Simulation summary

A (001) slab of tetragonal VPd (P4/nmm) (thickness t = 11.9 Å) was studied in DFT (LDA), where its work function equals 5.0 eV.